tetragonal Rb3MnH5 (I4/mcm, tetragonal), Cr(Mn), 1 in 4 | HSE06 (remark: not the ground state; doubtful) | theoretical largest energy gap near the Fermi level 1.776 eV
tetragonal HfCuSi2 (P4/nmm, tetragonal), (100)-oriented surface, 5.5 Å film | r2SCAN+SOC | DOS near E_F (about ±0.2 eV) 0.504 states/eV per atom
Ba3PbO5 (P-43m) | r2SCAN | theoretical E_g 0.93 eV
monoclinic ordered CdSiAs1.5P0.5 (C2, monoclinic) | r2SCAN | average distance between P and its 4 nearest neighbours 2.421 angstrom | average distance between As and its 4 nearest neighbours 2.504 angstrom
orthorhombic CuFeCoSnGe (Pmma, orthorhombic) | r2SCAN | total magnetic moment per atom 0.39 μB/atom
tetragonal RuCo2Ni2Si10 (I4/mmm, tetragonal) | r2SCAN | lattice parameter a 3.786 angstrom | unit cell dimension c 27.42 angstrom
CaZnSbH (R3m), (11-20) surface, 8.6 Å film | HSE06 | γ_surf 0.49 J m-2
trigonal CoPdNi2 (P3m1, trigonal) | r2SCAN | formation energy 0.09 eV atom⁻¹